Calculated properties

Task: estimate the r2SCAN+rVV10 result for PbS [P213].
Answer: ΔH_f -0.42 eV/atom
In experiments on PbS (Fm-3m), the formation enthalpy is -100 kJ/mol (298 K).

Q: What does DD-r2SCANH with spin-orbit coupling give for P-AuBr?
A: The theoretical bandgap energy is 2.98 eV.

Task: estimate the r2SCAN+rVV10 result for Y8As3I8 [P2/m].
Answer: density 5.22 g/cm³, cohesion energy 4.49 eV/atom and DOS at the Fermi level 0.194 per eV per atom

Task: estimate the r2SCAN+U result for Mg4CoO5 [I4/m].
Answer: ΔH_f -2.69 eV/atom